3C-silicon carbide (F-43m), palladium at the silicon position (Pd_Si), charge +2 by r²SCAN -> Pd displacement from the ideal lattice site 0.00 Å
gas-phase reaction Ti(N(CH3)2)2Cl2 → Ti(N(CH3)2)2Cl + Cl by RPBE//PBE0-D3(BJ) (remark: not checked against measurements) -> enthalpy of reaction at 298 K 421.8 kJ mol⁻¹
the reaction Al(N(CH3)3)* → Al* + N(CH3)3* on Al/Sc-terminated Al3Sc(111) by harmonic transition-state theory on optB88-vdW//rev-vdW-DF2 (remark: the same calculation in rev-vdW-DF2 missed its lab check on barriers) -> 200 °C forward rate constant, log10(k/s⁻¹) 7.6, 300 °C forward rate constant, log10(k/s⁻¹) 8.6, 400 °C forward rate constant, log10(k/s⁻¹) 9.4, lg(k_rev/s⁻¹) at 300 °C, site-normalised, unit coverages 8.6
diffusion of the Si vacancy along the (011) twin boundary in MnP-type NiSi by RPBE (remark: not checked against measurements) -> segregation energy referenced to the identical defect in bulk NiSi (negative values favor segregation) -0.24 eV
clean (0001) surface of ruthenium, reaction MoO2Cl2 → MoO2Cl2* (between the inhibitors) at a full inhibitor layer of butanethiol (bound by BuSH → C4H9S* + ½ H2; 5.7 per nm²), less one molecule per cell,, 1.57 nm² cell, gas at 10 Pa by transition-state theory on optB88-vdW//r²SCAN+rVV10 (remark: not checked against measurements; from a constrained structure, not a true saddle; the adsorbed precursor is ionized, so this holds only at about one per cell; the top may be a constrained point on the way into the layer; with estimated vibrations) -> k_B T² d ln k/dT for the reaction from the adsorbed state at 400 °C 0.56 eV, log10 of the first-order rate constant for reaction of the adsorbed species, in s⁻¹, at 400 °C 8.0
Nb(N(CH3)2)5* → Nb(N(CH3)2)4* + N(CH3)2* on the Si-terminated NbSi2(10-12) surface by harmonic transition-state theory on RPBE//rev-vdW-DF2 (remark: an earlier saddle may be higher; the reactant is unbound in this method, so this means little) -> 200 °C forward rate constant, log10(k/s⁻¹) 0.6, 300 °C forward rate constant, log10(k/s⁻¹) 2.3, 400 °C forward rate constant, log10(k/s⁻¹) 3.4
bare TiN(100) surface, MoO2Cl2 adsorbed on a full inhibitor layer of pyrrole (bound by pyrrole → C4H4N* + ½ H2; 3.9 per nm²), 1.78 nm² cell by r²SCAN+rVV10 (remark: the inhibitors move aside, over an unknown barrier) -> closest Cl···Ti contact, Cl of the molecule to Ti of the surface 2.50 Å, closest O···Ti contact, O of the molecule to Ti of the surface 1.90 Å, z(Mo, precursor) − z(top heavy atom, undisturbed layer) -1.3 Å, Bader net charge of the adsorbate -1.20 e
amorphous oxide with a metal composition of In:Ga:Zn = 3:2:1, Ga atom (bonded to 6 O; 3.79 Å from the defect) at interstitial H (charge +1; as a hydroxyl; nearest metals In at 2.6 Å, Ga at 2.6 Å, In at 2.8 Å, In at 3.1 Å and In at 3.1 Å) by r²SCAN (remark: such values missed their lab check; a learned potential made the glass; includes a lasting rearrangement of the glass) -> C_Q(⁷¹Ga) -12.2 MHz, asymmetry parameter η of the electric field gradient tensor 0.56
gaseous WMe3, name: trimethyltungsten by binary-encounter-Bethe (BEB) theory on Hartree-Fock orbitals with an ωB97M-V threshold (remark: not checked against measurements; Hartree-Fock's electronic state may differ from DFT's) -> total electron impact ionisation cross-section at 50 eV 14.6 Å², total electron impact ionisation cross-section at 70 eV 15.1 Å², total electron impact ionisation cross-section at 100 eV 14.5 Å², total electron impact ionisation cross-section at 200 eV 11.3 Å², total electron impact ionisation cross-section at 500 eV 6.55 Å², total electron impact ionisation cross-section at 1000 eV 3.95 Å²
w-AlN:Dy with Dy at 16.7% of cation sites, stress-free, one quasi-random Al40Dy8N48 cell, lowest unconstrained path found for polarization reversal in 48 formula units by HSE06 on r²SCAN+rVV10 geometries (remark: not checked against measurements) -> polarisation switching barrier 61.3 meV per formula unit
Al2O3/PdSi(010) interface with a thin melt-quenched Al2O3 layer on MnP-type PdSi, layer of 51 atoms per nm², mean of 2 samples, 137 Å² surface cell by r²SCAN (remark: not checked against measurements; a learned potential made the layer) -> fraction of reflected electrons with conserved in-plane wavevector 0.44, R_inter (fraction of electrons reflected into another band) 0.57
a-InGaZnO4 (cooling rate 270 K/ps), O atom (bonded to 1 In, 1 Ga and 1 Zn; to 2 In, 1 Ga and 1 Zn without the defect; 3.05 Å from the defect) at interstitial H (charge -1; as a hydroxyl; nearest metals Ga at 2.2 Å, In at 2.6 Å, In at 2.6 Å, Zn at 2.9 Å and In at 3.4 Å) by HSE06 on r²SCAN geometries (remark: such values missed their lab check; a learned potential made the glass; it may ionize in a larger cell; metals trap two of the electrons, and in HSE06 such forms are almost never as stable as charge +1) -> ¹⁷O quadrupolar coupling constant C_Q 5.88 MHz
amorphous porous organosilicate (SiCOH) with a 2:3 molar ratio of methyl groups to silicon (Si27C18O45H54 structural model), one CO2 molecule by rev-vdW-DF2 on r²SCAN+rVV10 geometries (remark: not checked against measurements; the glass is a bond-switching model; in some cells the gas only turns or shifts at the saddle, or the top is approximate, as no saddle converged, or a lower path may be missing, or one of the path's saddles is unconfirmed, so the barrier may be too low) -> median of E_TS − E_gas for permeation over 5 cells (TS: highest point of the easiest path through the glass, gas: free-gas reference state) -0.16 eV, median percolation barrier for diffusion through 5 glass cells, each measured from its deepest site 0.20 eV
H-covered Si(001)-2×1, reaction BH3(g) + H* → BH2* + H2(g) (exchange with a surface group; the two bonds swap partners) at a surface Si atom, 2.36 nm² cell by HSE06-D3(BJ)//r²SCAN+rVV10 (remark: not checked against measurements; other bonds change too) -> energy change on going from the separated reactants to the separated products -0.16 eV
slab model of the tetragonal ZrO2 (110) surface (P42/nmc, free-standing, 6 cation layers), indexed on a 3.6 × 3.6 × 5.2 Å cell, with 1 × (O replaced by 2 Cl) on each face per 26 Å² cell by r²SCAN+rVV10 (remark: not checked against measurements) -> bulk energy difference ΔE, parent phase minus monoclinic (P21/c) phase 60.9 meV per cation
reaction Rh(EtCp)(cod)* + O* → Rh(cyclo[C(CHCH3)CHCHCHCH])(cod)* + OH* on Rh(111), cod: 1,5-cyclooctadiene by harmonic transition-state theory on RPBE//rev-vdW-DF2 (remark: the barrier may be too low, as DFT didn't follow the whole path) -> log10 k_fwd (s⁻¹ per site, unit coverages) at 200 °C 2.0, log10 k_fwd (s⁻¹ per site, unit coverages) at 300 °C 3.8, log10 k_fwd (s⁻¹ per site, unit coverages) at 400 °C 5.2, lg(k_rev/s⁻¹) at 300 °C, site-normalised, unit coverages 2.1
otherwise unpassivated Al0.25Ga0.75N(10-10) surface, reaction NH3(g) + CH3* → NH2* + CH4(g) (exchange with a surface group; the molecule's H atom bonds to the surface group's C atom, and the rest of the molecule stays on the surface) at a surface Ga atom, a neighbouring N bears H, 1.29 nm² cell by HSE06-D3(BJ)//r²SCAN+rVV10 (remark: not checked against measurements; one random arrangement of the alloy) -> precursor-state adsorption energy before reaction (negative = bound) -1.68 eV, energy change on going from the separated reactants to the separated products -0.40 eV, energy of the adsorbed products relative to the separated reactants, before desorption -0.70 eV, ΔE_des of the gaseous product 0.30 eV
Mo(C6H6) adsorbed on Si-terminated hexagonal MoSi2(10-11) by rev-vdW-DF2 -> shortest interfacial Mo–Si bond, adsorbate Mo to surface Si 2.48 Å, shortest Mo(adsorbate)–Mo(surface) bond length 3.02 Å, max. Mo-C bond length (adsorbate) 2.35 Å, length of the longest C-C bond within the adsorbed species 1.43 Å
w-Al0.75Sc0.25N:B with B at 2.08% of cation sites, stress-free, one quasi-random Al35Sc12BN48 cell by HSE06 (remark: this method missed its lab check) -> computed electronic band gap (counting any defect levels) 4.72 eV
the gas-phase protolysis Pt(CH3)2(cod) + HCl → Pt(CH3)(cod)Cl + CH4, cod: 1,5-cyclooctadiene by ωB97M-V//ωB97X-D3(BJ) (remark: this method missed its lab check on activation energies) -> 298 K activation enthalpy for the singlet channel measured from the separated-reactant asymptote 46.3 kJ mol⁻¹
Σ9 (114)[1-10] symmetric tilt grain boundary in bcc Mo, pulled along its normal at 0 K with the lateral lattice held, 36-site bicrystal 4.5 Å across at its narrowest with boundaries 14 Å apart, 450 eV cutoff by RPBE (remark: not checked against measurements; usually a few % past an instability) -> peak normal stress σ_max in an ab initio tensile test 24.8 GPa
amorphous oxide with a metal composition of In:Ga:Zn = 1:3:6, O atom (neighbours Ga at 1.87 Å (which has 4 O), Zn at 2.07 Å (4 O), Zn at 2.07 Å (4 O), In at 2.24 Å (5 O)), defect-free, quenched sample 3, 1 eV broadening, energy scale calibrated to ZnO's measured peak by LAK with a full core hole on r²SCAN geometries (remark: not checked against measurements; a learned potential made the glass) -> O K-edge XANES peak height (absolute cross section, peak 1 of 3) 1.39 Mb, peak absorption cross section at the oxygen K edge (2nd peak out of 3) 0.66 Mb, O K-edge absorption cross section at the 3rd of 3 peaks 0.55 Mb
bare RuAl(110) surface, surface Ru atom (bonded to 6 Al and 4 Ru, and to W and Cl of the adsorbate; 0.2 Å above the adsorbate-free surface's top heavy atom; one of 2 alike) beside reacted WCl6 (split into Cl4W (on Al and Ru) and 2 × Cl (on Al and Ru)), coverage 1.00 per nm² by r²SCAN ΔSCF on r²SCAN+rVV10 geometries (remark: its lab check passed, but had no case like this; other products may be lower) -> Ru 3d5/2 core-level shift with respect to the substrate line 0.84 eV, Ru 3d5/2 core-level shift excluding final-state screening, relative to the same line of the substrate 0.82 eV, final-state (screening) contribution to the Ru 3d5/2 binding energy shift from the substrate line 0.02 eV
gas-phase reaction Cr(PF3)4 → Cr(PF3)3 + PF3 by CCSD(T)//PBE0-D3(BJ) (remark: a ground state's spin is unsure) -> BDE at 298 K 174.0 kJ mol⁻¹
amorphous In-Ga-Zn oxide (In:Ga:Zn = 4:1:1), Zn atom (bonded to 4 O; 3.97 Å from the defect) at an O vacancy (charge +2; the missing O was bonded to 1 In, 1 Ga and 2 Zn; nearest metals In at 2.3 Å, Zn at 2.4 Å, Zn at 2.5 Å, Ga at 3.1 Å and Zn at 3.2 Å) by LAK on r²SCAN geometries (remark: such values missed their lab check; a learned potential made the glass; includes a lasting rearrangement of the glass) -> ⁶⁷Zn C_Q 15.0 MHz
isolated neutral Rh–Ag atom pair, lowest electronic state found, spin-unrestricted by scalar-relativistic r²SCAN -> spin-squared expectation value ⟨S²⟩ at 2.4 Å 2.03
Ru2Al3 (I4/mmm), Os2Al3-type structure, in tension along [001], other stresses relaxed by r²SCAN -> small-strain Young's modulus 249 GPa
indium zinc oxide (amorphous, 1 In per 2 Zn), interstitial H (charge 0; as H on metal; nearest metals Zn at 1.7 Å, Zn at 1.8 Å, In at 2.3 Å, In at 2.7 Å and Zn at 3.5 Å) by r²SCAN (remark: not checked against measurements; a learned potential made the glass; this form is never the stable one in HSE06) -> standard deviation of the full EPR spectrum due to In, Ga and H hyperfine splittings 17.8 mT, standard deviation σ of the entire In, Ga and H hyperfine pattern in ESR after removing the nucleus with the largest contribution 11.4 mT, spin PR (fraction of the ~160-atom supercell) 0.056
one Ta atom on free-standing monolayer InSe with one Se vacancy in the upper face by RPBE on r²SCAN+rVV10 geometries (remark: not checked against measurements; may not be converged; a lower state that displaces an atom of the sheet isn't counted) -> through-plane migration barrier across the sheet from the deepest site 0.82 eV
[InCl(H2O)5]2+ = [InCl(OH)(H2O)4]+ + H+ (aqueous) by PBE0-D3(BJ)/SMD//B3LYP-D4 with no outer waters and a literature proton hydration energy (remark: the same calculation in ωB97M-V/SMD missed its lab check; the method's mean absolute error on like measurements is 4.1 log units) -> pKa value at 25 °C 2.8
intermediate of the gas-phase ligand exchange Ni(CH2CHCH2)Cp + AlI3 → NiCpI + Al(CH2CHCH2)I2, singlet, with both the old and the new bonds by PBE0-D3(BJ)//ωB97X-D3(BJ) (remark: not checked against measurements) -> relative enthalpy at 298 K (vs. separated reactants) -95.0 kJ mol⁻¹
gaseous AsH2(NMe2), name: (dimethylamino)arsine by ωB97M-V without VV10//ωB97X-D3(BJ) (remark: not checked against measurements) -> static isotropic electronic polarizability α_iso 10.2 Å3